| crystal | symmetry | system | functional | remark | result |
|---|---|---|---|---|---|
| hydroxylated (-111) face of monoclinic-phase ZrO2 bearing 4.5 bridging OH groups per square nanometer | - | C atom (bonded to 2 C and O) of intact adsorbed acetylacetone (enol), coverage 0.75 per nm² | r2SCAN ΔSCF on r2SCAN+rVV10 geometries | not checked against measurements; at best metastable, as a reacted form is lower; a bond of the surface opens | C 1s BE relative to C coordinated to O and 2 C in acetylacetone vapor (1.31, 1.38 and 1.49 Å from the adjacent heavy atoms) -1.31 eV; initial-state part of the C 1s shift (relative to C bonded to O and 2 C in gaseous Hacac, 1.31, 1.38 and 1.49 Å from its heavy neighbours) -0.09 eV; final-state (screening) part of the C 1s shift (relative to C bonded to O and 2 C in gaseous Hacac, 1.31, 1.38 and 1.49 Å from its heavy neighbours) -1.22 eV |
| direct CO dissociation (CO* → C* + O*) on O-covered Mo(110) with 10.7 O adatoms per nm² before reaction | - | 1.12 nm² cell | harmonic transition-state theory on r2SCAN+rVV10//rev-vdW-DF2 | the same calculation in rev-vdW-DF2 missed its lab check on clean surfaces' barriers; the layer has a lower arrangement that the search missed; the layer rearranges into a higher form than its reference, and a lower one may exist; any barrier to entering the layer is left out | log10 of the probability of reaction per impinging gas molecule at 300 °C, provided the layer does not block it 0.0 |
| bixbyite indium oxide | #206 | V(O)-mediated Cl(O) diffusion, path: the lowest for long-range travel, charge +3 | DFT-HSE06 | a rival form or path lies close; not checked against measurements | pressure derivative of the migration barrier, dE_m/dP 6.5 Å³; strain derivative of the migration barrier for biaxial strain in the (001) plane (tensile positive), minimum over orientations -116 meV/%; strain derivative of the migration barrier for biaxial strain in the (001) plane (tensile positive), maximum over orientations -40 meV/%; (∂E_m/∂ε)_min over orientations, uniaxial stress along [110], tension positive -120 meV/%; maximum strain derivative of the migration barrier over orientations, uniaxial stress along [110] (tensile strain positive) 82 meV/% |
| Ti single atom on pristine 1T-phase PtS2 monolayer, free-standing | - | where it lands, in a periodic sheet of 48 atoms | HSE06+rVV10 on r2SCAN+rVV10 geometries | - | energy of the highest occupied state referenced to the atom-side vacuum level -5.85 eV; ε_LUMO relative to E_vac on the atom's side -4.66 eV |
| amorphous HfO2 with 6.7 OH per nm² | - | reaction O-H* + benzaldehyde → O-(benzaldehyde·H)*, 1.19 nm² cell, gas at 10 Pa | transition-state theory on optB88-vdW//r2SCAN+rVV10 | r2SCAN+rVV10 missed its lab check on sticking probabilities; one patch of a glass that a learned potential made; the product can fall back, so it assumes a further step that takes 1 s; with estimated vibrations | log10 of the site-normalised net rate (s⁻¹) at 150 °C, parallel reactions not considered -9.4; log10 of the site-normalised net rate (s⁻¹) at 250 °C, parallel reactions not considered -9.1; log10 of the site-normalised net rate (s⁻¹) at 350 °C, parallel reactions not considered -10.0; log10 of the site-normalised net rate (s⁻¹) at 450 °C, parallel reactions not considered -10.6 |
| low-cristobalite SiO2(101) with 4.9 single silanol groups per square nanometre | - | reaction O-InMe2* + NH3 → O-InMe(NH2)* + CH4 (co-reactant's ligand exchange; following O-H* + InMe3 → O-InMe2* + CH4; the grafted In is bonded to one O and one OH of the surface), 1.63 nm² cell | transition-state theory on ωB97M-V//r2SCAN+rVV10 | r2SCAN+rVV10 missed its lab check on barriers | log10 of the rate coefficient in s⁻¹ for crossing the barrier out of the adsorbed state at 400 °C 3.1 |
| rutile TiO2 supercell (8 formula units) with 1 Ba substituting for Ti and 2 F for O | - | lowest arrangement found, stress-free, space group Imm2 | DFT (LDA) | not checked against measurements; the rutile cell is partly reconstructed | calculated E_gap 2.49 eV |
| wurtzite AlN with In on 50% of the cation sites | - | stress-free, one quasi-random Al24In24N48 cell, single domain | DFT-PBEsol | the same calculation in r2SCAN+rVV10 missed its lab check | d33 piezoelectric coefficient 6.6 pm/V; d31 piezoelectric coefficient -3.1 pm/V; d15 piezoelectric coefficient -5.6 pm/V; d33,f (clamped film, along c) 4.48 pm/V |
| h-BN-like GaN with 41.7% Sc substitution on the cation sublattice, layers constrained to be planar | - | clamped to the wurtzite phase's (0001) plane at -3% biaxial strain, one quasi-random Ga28Sc20N48 cell | r2SCAN+rVV10 | - | Q_Bader(Ga), mean 1.65 e; Q_Bader(Sc), mean 1.87 e; Q_Bader(N), mean -1.74 e |
| gaseous WHCl4 | - | - | ωB97X-D3(BJ) | - | electric dipole moment 1.07 D |
| otherwise H-covered Si(111) | - | band of the symmetric P-H stretch of PH2 bonded to Si (one mode per cell) at the reacting site after the step PH3(g) → PH2* + H* (at two neighbouring top atoms (bare Si and bare Si)), 1.2 nm² cell | DFT-PBEsol | the product may have lower forms | average length of the stretching bonds 1.437 Å |
| non-polar orthorhombic (Pbcn) Hf0.5Zr0.5O2 with S on 3.12% of the anion sites | - | stress-free, one quasi-random Hf16Zr16O62S2 cell | HSE06 on r2SCAN+rVV10 geometries | not checked against measurements | energy relative to the polar o-phase (Pca2_1) -15.2 meV per formula unit |
| rupture of the Si–O linkage of Si(OH)3-OSiH3 (a molecular model of SiO2) on attack by HF together with H3PO4 in water | - | 3 further explicit waters, etchant at 1 mol/L, its parts already together, associative path | LC-ωPBE-D3(BJ)/SMD//B3LYP-D4 | this method missed its lab check; the change with temperature is unreliable | log10 of the per-bond transition state theory rate in s⁻¹ at 80 °C with 1 M preformed etchant complex 3.2; log10 of the per-bond transition state theory rate in s⁻¹ at 160 °C with 1 M preformed etchant complex 2.9 |
| amorphous indium gallium oxide (1:2 In:Ga) with one O replaced by N | - | at an O site originally bonded to Ga at 1.83 Å, In at 2.06 Å, In at 2.15 Å | DFT-HSE06 | a learned potential made the glass; not checked against measurements, and a related check on crystals missed; the RPA puts such levels lower in energy; one site in one model | charge-state transition level (−/+) under the CBM 0.94 eV |
| amorphous 2:2:1 indium-gallium-zinc oxide | - | Ga atom (bonded to 4 O; 2.34 Å from the defect) at interstitial H (charge -1; as a hydroxyl; nearest metals Ga at 2.3 Å, In at 2.7 Å, Ga at 2.9 Å, In at 2.9 Å and Ga at 2.9 Å) | LAK on r2SCAN geometries | such values missed their lab check; a learned potential made the glass; metals trap two of the electrons, and in HSE06 such forms are almost never as stable as charge +1 | NQCC C_Q for Ga-71 15.4 MHz |
| chlorine transfer from adsorbed SiHCl2 to the Si-terminated HfSi(210) surface (b < c < a setting) to form adsorbed SiHCl | - | - | rev-vdW-DF2 | not checked against measurements | reaction energy for separately adsorbed reactants and products -0.30 eV |
| gaseous PtCl2(CO)2 | - | 10 Pa in 100 Pa of N2 | unimolecular rate theory on CCSD(T)//PBE0-D3(BJ) | the same calculation in ωB97M-V missed its lab check on main-group rates | log10 of an upper bound on the total one-step unimolecular decomposition rate in s⁻¹ at 100 °C -6.3; log10 of an upper bound on the total one-step unimolecular decomposition rate in s⁻¹ at 200 °C -2.1; log10 of an upper bound on the total one-step unimolecular decomposition rate in s⁻¹ at 300 °C 0.5; log10 of an upper bound on the total one-step unimolecular decomposition rate in s⁻¹ at 400 °C 2.2; T(k_tot,upper = 0.01 s⁻¹) for one-step unimolecular decomposition 205 °C |
| the gas-phase reaction HN(CH3)2 + SiF(OSiH3)3 → HF + Si(OSiH3)3(N(CH3)2) | - | second reactant: a molecular model of a fluoride; surface modeled: silica | ωB97M-V//ωB97X-D3(BJ) | not checked against measurements | enthalpy of reaction at 298 K 77.2 kJ mol⁻¹; molar Gibbs energy change on reaction at 100 °C and a pressure of 1 bar 84.8 kJ mol⁻¹; molar Gibbs energy change on reaction at 200 °C and a pressure of 1 bar 87.1 kJ mol⁻¹; molar Gibbs energy change on reaction at 300 °C and a pressure of 1 bar 89.2 kJ mol⁻¹; molar Gibbs energy change on reaction at 400 °C and a pressure of 1 bar 91.3 kJ mol⁻¹ |
| amorphous Si3N4 surface with 4.3 NH2 nm⁻² and 4.3 NH nm⁻² | - | isopropanol adsorbed, 1.16 nm² cell | transition-state theory on r2SCAN+rVV10 | not checked against measurements; one patch of a glass that a learned potential made; the slab has a lower form | Arrhenius desorption activation energy of the intact molecule at 250 °C 0.81 eV; log10(ν_des / s⁻¹) for desorption of the intact molecule at 250 °C 16.9; log10 of the rate constant for non-dissociative desorption in s⁻¹ at 150 °C 7.3; log10 of the rate constant for non-dissociative desorption in s⁻¹ at 250 °C 9.1; log10 of the rate constant for non-dissociative desorption in s⁻¹ at 350 °C 10.3; log10 of the rate constant for non-dissociative desorption in s⁻¹ at 450 °C 11.2 |
| gas-phase dissociative ionization e⁻ + TaCl4(NEtMe) → TaCl3(NEtMe) + Cl⁺ + 2 e⁻ | - | - | PBE0-D3(BJ)//ωB97X-D3(BJ) | not checked against measurements | thermochemical reaction threshold ΔE(0 K) 16.74 eV |
| polar dissociation of [TaF5]2(g) into TaF5⁺ and TaF5⁻ by electron impact | - | - | PBE0-D3(BJ)//ωB97X-D3(BJ) | not checked against measurements | thermochemical reaction threshold ΔE(0 K) 13.14 eV |
| atomic hydrogen adsorbed as a layer on Al/Rh-terminated RhAl(110) | - | 1.01 nm² cell | r2SCAN+rVV10//rev-vdW-DF2 | not checked against measurements | E_form per adsorbate (mean, 1.0 nm⁻², H2(g) reference) -0.60 eV; E_form per adsorbate (mean, 4.0 nm⁻², H2(g) reference) -0.56 eV; E_form per adsorbate (mean, 5.9 nm⁻², H2(g) reference) -0.56 eV; E_form per adsorbate (mean, 7.9 nm⁻², H2(g) reference) -0.54 eV; E_form per adsorbate (mean, 11.9 nm⁻², H2(g) reference) -0.43 eV; E_form per adsorbate (mean, 13.8 nm⁻², H2(g) reference) -0.40 eV |
| interstitially incorporated La in amorphous Si2N2O | - | charge +2, mean over cells' lowest sites | DFT-r2SCAN | this method missed its lab check; a learned potential made the glass; charge or spin leaves the guest in some cells; the guest binds to a flaw of the glass in some cells | d_min(La–X), X = any neighbouring atom 2.25 Å |
| B20 CoSi(001) / about 10 Å of melt-quenched TaN / B20 CoSi(001) junction | - | the lowest in energy of 3 small samples, listed from the bottom up, close-packed rows parallel | DFT-r2SCAN | this method missed its lab check; a learned potential made the glass | unrelaxed work of separation at the weakest rigid cut 4.08 J/m²; relaxed W_sep, weakest rigid-cut plane 3.52 J/m²; rigid work of separation (between the lower CoSi and the TaN) 4.20 J/m²; rigid work of separation (between the TaN and the upper CoSi) 4.51 J/m² |
| [MoF2(OH)2(H2O)2]⁻ anion in water | - | octahedral, quartet | B3LYP-D4/C-PCM with 12 explicit outer waters | - | av. Mo–F bond distance 2.080 Å; ⟨r(Mo–O_OH)⟩ 2.090 Å; mean Mo–O(H2O) bond length 2.204 Å; number of hydrogen bonds donated to outer-sphere water molecules 6; no. of H-bonds accepted from outer H₂O 8 |
| orthorhombic Cu4O3 | #70 | - | rev-vdW-DF2 | open d shells are described poorly without a U | maximum phonon frequency without LO-TO splitting 630 cm⁻¹; E_ZPE 0.053 eV per atom; vibrational contribution to the molar entropy at 298 K, per mole of formula units 183.5 J/(mol K) |
| layered hexagonal AlN co-doped with 16.7 cat% Mg and 16.7 cat% Ti, held flat | - | stress-free, one quasi-random Al32Mg8Ti8N48 cell | DFT-PBEsol | not checked against measurements | unit-cell dimension a 3.374 Å; c-axis length 4.183 Å |
| vacancy-compensated Ga-doped Hf0.5Zr0.5O2 (monoclinic, P21/c) with 12.5% Ga on cation sites and 3.12% vacancies on O sites | - | clamped to the polar phase's (001) plane at -2% biaxial strain, in its own lowest orientation, one quasi-random Hf14Zr14Ga4O62 cell | r2SCAN+rVV10 | - | ECN of Ga 5.1; average first-shell bond length of Ga 1.947 Å; ECN of Hf 6.5; average first-shell bond length of Hf 2.105 Å; ECN of Zr 6.3; average first-shell bond length of Zr 2.112 Å |
| gaseous ZrCl2(OiPr) | - | name: dichloro(isopropoxo)zirconium | ωB97X-D3(BJ) | - | Hirshfeld charge of the zirconium atom 0.59 e; per-atom Cl Hirshfeld charge -0.24 e; Hirshfeld charge on the isopropoxide ligand -0.12 e; Hirshfeld N_α − N_β for the Zr atom 0.96; Hirshfeld spin density on each chlorine atom 0.01; OiPr spin population (Hirshfeld) 0.01 |
| O interstitial at the coincidence-lattice interface between tetragonal WSi2(110) and Si-terminated 3C-SiC(111) | - | one solute atom per 0.71 nm², matched at 4:9 surface cells, rotated by 0.2°, SiC strained by -1.7% and -2.5% | DFT-PBEsol | the same calculation in r2SCAN missed its lab check; an idealized interface, with no sites tried inside the SiC | effect of solute on work of separation, per solute atom, Rice-Wang (positive = cohesion-enhancing, negative = embrittling), WSi2-side fracture surface carrying the solute -0.45 eV |
| gas-phase dissociative electron attachment e⁻ + AlMe2(CH2tBu) → AlMe2⁻ + CH2tBu | - | - | B2GP-PLYP-D3(BJ)//ωB97X-D3(BJ) | not checked against measurements | thermochemical reaction threshold ΔE(0 K) 2.51 eV |
| isolated neutral Zr–I atom pair | - | lowest electronic state found, spin-unrestricted | scalar-relativistic r2SCAN | - | ⟨S^2⟩ at 0.35 Å separation 3.76; ⟨S^2⟩ at 0.4 Å separation 0.76; ⟨S^2⟩ at 0.45 Å separation 0.76; ⟨S^2⟩ at 0.5 Å separation 8.78; ⟨S^2⟩ at 0.6 Å separation 0.76; ⟨S^2⟩ at 0.7 Å separation 0.75 |